Computed values

Rb3La2UTe6 [C2/m] by r2SCAN+rVV10 → N_v at 300 K 9e+20 cm⁻³, energy separation to the next valence band of the same spin 0.00 eV, absolute energy difference between the majority- and minority-spin VBMs 1.39 eV
GaTa4Te6Se2 [Imm2, orthorhombic] by r2SCAN+rVV10 → N_v at 300 K 1.2e+20 cm⁻³, energy separation to the next valence band of the same spin 0.36 eV, absolute energy difference between the majority- and minority-spin VBMs 0.29 eV
TlZnPuS3 [Cmcm, orthorhombic] by r2SCAN+rVV10 → N_v at 300 K 6.5e+19 cm⁻³, energy separation to the next valence band of the same spin 0.05 eV, absolute energy difference between the majority- and minority-spin VBMs 1.27 eV
PaVO4 [Cmmm, orthorhombic] by r2SCAN → N_v at 300 K 7.8e+19 cm⁻³, energy separation to the next valence band of the same spin 0.87 eV, absolute energy difference between the majority- and minority-spin VBMs 1.77 eV
RbK2Gd(PO4)2 [P-3m1, trigonal] by r2SCAN → N_v at 300 K 2.8e+20 cm⁻³, energy separation to the next valence band of the same spin 0.00 eV, absolute energy difference between the majority- and minority-spin VBMs 0.06 eV
CsCrGe2Br8 [P-3, trigonal] by r2SCAN+U+rVV10 → N_v at 300 K 1.4e+20 cm⁻³, energy separation to the next valence band of the same spin 0.24 eV, absolute energy difference between the majority- and minority-spin VBMs 0.11 eV
PmNpO4 [P4/mbm, tetragonal] by r2SCAN → N_v at 300 K 2.1e+20 cm⁻³, energy separation to the next valence band of the same spin 0.00 eV, absolute energy difference between the majority- and minority-spin VBMs 1.64 eV
KZnCrTe3 [P21/m] by r2SCAN+rVV10 → N_v at 300 K 2e+19 cm⁻³, energy separation to the next valence band of the same spin 0.03 eV, absolute energy difference between the majority- and minority-spin VBMs 0.14 eV